DFT results

CaPdSeO₆ (space group P312) / DFT-HSE06 / energy of formation: -1.2 eV/atom
La5Ta2O12 (space group C2/m) / MACE-MPA-0 (machine-learned potential) / energy of formation: -3.5 eV/atom